First-principles data

* beta-trisilicon tetranitride [P63/m], Ta interstitial, charge +1, spin 1, about S6 symmetry, nucleus: N with 3 Si at 1.76 to 1.77 Å and 1 Ta at 2.41 Å, 2.41 Å from the atom with the most spin, mean of 6 alike: DD-PBE0 on HSE06 geometries a_iso(¹⁴N) -0.67 MHz, nitrogen-14 anisotropic hyperfine parameter (A∥ − a)/2 -0.17 MHz, e²Qq/h (¹⁴N) -1.31 MHz, Voronoi spin population of the atom 0.027 electrons
* gallium mononitride, complex formed by a H interstitial and a F interstitial, charge +1, spin 1/2, about C1 symmetry, nucleus: N with 1 H at 1.02 Å and 2 Ga at 1.89 to 1.90 Å, with the most spin: r²SCAN on HSE06 geometries (remark: a lower, rearranged state exists; in a test radical the isotropic part was over 25% off the all-electron value) a_iso(¹⁴N) 59.9 MHz, nitrogen-14 anisotropic hyperfine parameter (A∥ − a)/2 40.8 MHz
* wurtzite AlN [P63mc], N on Al's site, charge -3, spin 1/2, about C1 symmetry, nucleus: N with 4 Al at 1.80 to 2.10 Å, 2.83 Å from the atom with the most spin: PBEsol on HSE06 geometries a_iso(¹⁴N) 4.28 MHz, nitrogen-14 anisotropic hyperfine parameter (A∥ − a)/2 1.31 MHz, e²Qq/h (¹⁴N) -0.48 MHz, Voronoi spin population of the atom 0.025 electrons